First-principles data

Within HSE06, the point defect Mn_{Al} in alpha-Al₂O₃ (R3̄c) (charge +1, spin 3/2, about C3 symmetry, nucleus: Al with 6 O at 1.85 to 1.96 Å, 3.28 Å from the atom with the most spin, mean of 3 alike) (remark: the isotropic part lacks core polarization) is found to have an a_iso(²⁷Al) of 2.11 MHz and a ²⁷Al dipolar hyperfine coupling b (A∥ = a_iso + 2b) of 0.71 MHz.

The (C_{O}–S_{O}) defect complex in alpha-quartz O₂Si (charge state +1, total spin 1/2, approximate point group C1) was studied in DD-PBE0 on HSE06 geometries, where its total carbon spin population equals 0.77 electrons, its total oxygen spin population equals 0.09 electrons, its total sulfur spin population equals 0.08 electrons and its total silicon spin population equals 0.06 electrons.

The (Zr_{Hf}–V_{O}) defect complex in HfO₂ (Pca2₁) (charge +1, spin 1/2, on the O site with 3 Hf at a mean 2.10 Å, about C1 symmetry, nucleus: O with 4 Hf at 2.09 to 2.34 Å, 4.46 Å from the atom with the most spin) was studied in DD-PBE0 on HSE06 geometries (remark: the electron may be partly the host's own; the sign means little, as η is near 1), where its ¹⁷O quadrupole coupling constant equals 0.96 MHz.

Within LC-ωPBE-D3(BJ)/SMD//B3LYP-D4, the aqueous cleavage of the Si-O bond of Si(CH3)(OH)2-OSi(OH)3 (a cluster model of a low-k organosilicate) by HF with HCl (3 further explicit waters, etchant at 1 mol/L, its parts already together, associative path) (remark: this method missed its lab check; the change with temperature is unreliable) is found to have a log10 k (Eyring, per bond, k in s⁻¹, 80 °C, 1 M preassociated etchant) of 4.0.

Within DD-PBE0 on HSE06 geometries, the (Cl_{O}–Y_{Zr}) defect complex in m-O₂Zr (charge -1, spin 1/2, on the O site with 3 Zr at a mean 2.09 Å, about C1 symmetry, nucleus: Zr with 7 O at 2.06 to 2.29 Å, 3.11 Å from the atom with the most spin) is found to have a spin density integrated over the atom's Voronoi cell of 0.179 electrons.

Within B3LYP-D4/C-PCM, the first transition state in the aqueous cleavage of the Al-N bond of Al(OH)2(H2O)-NHAl(OH)2(H2O) (a cluster model of AlN) by two HF (3 further explicit waters, etchant at 1 mol/L, its parts already together, a path on which the metal first binds the new group; at this point: Al-F forms) is found to have an Al-N bond distance (bond to the leaving group) of 1.914 Å, a magnitude of the imaginary frequency ν‡ of 114 cm⁻¹, a d(Al–F) of the forming bond of 2.541 Å and an angle between the forming bond and the leaving-group bond of 78 degrees.

The point defect P_{Se} in 2H-Se₂W (P6₃/mmc) (spin state with total moment 1 μB for defect charge 0 and 0 μB for defect charge -1) was studied in HISS (remark: such values missed their lab check), where its effective phonon frequency ħΩ for charge state 0 in the 0/-1 configuration coordinate diagram equals 14 meV, its Franck–Condon relaxation energy in charge state -1 after a vertical transition from charge state 0 equals 0.04 eV, its SHR in charge state -1, from the geometry of charge state 0 equals 2.2, its effective phonon frequency ħΩ for charge state -1 in the 0/-1 configuration coordinate diagram equals 19 meV and its PL FWHM (0 K, electron capture, initial charge 0) equals 0.08 eV.

The point defect In_{Zn} in MgSe₂Zn (P4̄m2) (ordered phase of the alloy) was studied in r2SCAN+rVV10 (remark: this charge state isn't settled), where its distance between In and its nearest neighbor Se in the 0 charge state equals 2.75 Å and its off-center displacement of In (charge state 0) equals 0.02 Å.

Within RPBE//rev-vdW-DF2, RuO₄ adsorbed on CsCl-type RuSi(110), Ru/Si termination, Cl precoverage 6.2 nm⁻² (0.97 nm² surface supercell) (remark: the same calculation in rev-vdW-DF2 missed its lab check on clean surfaces; the surface itself rearranges; the layer rearranges into a higher form than its reference, and a lower one may exist; the search may have missed a lower arrangement of the layer) is found to have a ΔE_ads (negative for stable adsorption) of -1.40 eV and a shift in adsorption energy vs. the clean surface (positive if weaker) of 1.75 eV.

V on Ta's site in TaC (Fm-3m) was studied in PBEsol on r2SCAN geometries (remark: not checked against measurements), where its heat of solution of vanadium (references: bulk V and bulk Ta) equals 0.56 eV.

The point defect Sc_{Ga} in CuAu-type As₂GaIn (ordered alloy, ground-state structure in each charge state) was studied in HSE06 (remark: not checked against measurements), where its lowest principal value of the force dipole tensor at defect charge q = 0 (positive when it dilates the crystal) equals 3.2 eV, its second-largest principal component of the elastic dipole tensor for charge state 0 (positive if the defect expands the lattice) equals 5.2 eV and its maximum eigenvalue of the elastic dipole tensor Pij for q = 0 (positive = expansive) equals 5.2 eV.

Within HSE06, S on As's site next to interstitial H in zinc-blende GaAs (F-43m) (net spin 0 μB at charge +2 and 1 μB at charge +1, in a metastable form at charge +1) (remark: one charge is never the lowest (negative U); the pair isn't bound at some charges; such barriers missed their lab check, and real ones can be far lower) is found to have a nonradiative electron capture barrier in the Marcus approximation, charge state +2 before capture of 0.00 eV, a classical barrier to hole trapping by the defect in charge state +1, from configuration-coordinate curves of 0.22 eV and a ΔEb for h⁺ capture (Marcus), initial charge state +1 of 0.22 eV.